formula	space group	system	functional	remark	result
orthorhombic MnNi5	Cmmm	-	DFT-LDA	-	DOS within ~0.2 eV of EF 1.404 states/eV per atom; spin polarization near the Fermi level -6.08 %; maximum spin magnetic moment on a single atom 2.748 μB
trigonal CrVZrN3	P3m1	(0001) biaxial strain, ε = -0.75%	DFT (PBEsol)	-	DOS within ~0.2 eV of EF 0.478 states/eV per atom; spin polarization near the Fermi level -2.31 %; maximum spin magnetic moment on a single atom 2.222 μB; magnetocrystalline anisotropy K per atom (K > 0 for an easy axis) -0.003 meV per atom; uniaxial magnetocrystalline anisotropy constant Ku (positive for easy axis) -0.052 MJ/m³; orbital part of the moment on the most strongly magnetic element -0.024 μB
rhombohedral BaNa6Sb	R-3m	-	WC	-	DOS within ~0.2 eV of EF 0.510 states/eV per atom
trigonal Cu2VAlO4	P-3m1	-	MS-PBEl	-	DOS within ~0.2 eV of EF 0.280 states/eV per atom; spin polarization near the Fermi level 100 %; maximum spin magnetic moment on a single atom 1.790 μB
tetragonal In4GaN4As	I-4m2	-	DFT (PBEsol)	-	DOS within ~0.2 eV of EF 0.157 states/eV per atom; isotropic shear modulus μ (Hill approximation) 30.77 GPa; Young's modulus (Voigt–Reuss–Hill average) 84.77 GPa; elastic stiffness coefficient c11 166.3 GPa; elastic stiffness coefficient c12 85.33 GPa; elastic stiffness coefficient c13 98.51 GPa
Al	Im-3m	at 10 GPa	HSEsol	-	DOS within ~0.2 eV of EF 0.332 states/eV per atom; ⟨vF⟩ 18.19 10⁵ m/s
trigonal Co2AlPb2	P-3m1	-	HSE06 hybrid DFT	-	DOS within ~0.2 eV of EF 0.464 states/eV per atom; elastic stiffness coefficient c11 152.5 GPa; elastic stiffness coefficient c12 60.75 GPa; elastic stiffness coefficient c13 35.02 GPa; elastic stiffness coefficient c33 33.55 GPa; elastic stiffness coefficient c44 0.09 GPa
NbW5	C2/m	-	HSE06 hybrid DFT	-	DOS within ~0.2 eV of EF 0.296 states/eV per atom
Hf2C	P-3m1	-	DFT (PBEsol)	-	DOS within ~0.2 eV of EF 0.653 states/eV per atom; ⟨vF⟩ 3.354 10⁵ m/s; isotropic shear modulus μ (Hill approximation) 70.03 GPa; Young's modulus (Voigt–Reuss–Hill average) 180.4 GPa; elastic stiffness coefficient c11 324.6 GPa; elastic stiffness coefficient c12 52.74 GPa
tetragonal Ti4Ni	I4/m	-	DFT (PBEsol)	doubtful: the average over energy may be far from the value at the Fermi level itself, and can even change the other way	DOS within ~0.2 eV of EF 1.306 states/eV per atom
inverse Heusler Ti2FeGa	F-43m	-1.2% uniaxial strain along [111]	LDA (VWN)	-	DOS within ~0.2 eV of EF 1.653 states/eV per atom; ⟨vF⟩ 1.503 10⁵ m/s
cubic CrCo3S4	P-43m	(001) biaxial strain, ε = +1%	optB88-vdW	doubtful: the average over energy may be far from the value at the Fermi level itself, and can even change the other way	DOS within ~0.2 eV of EF 0.958 states/eV per atom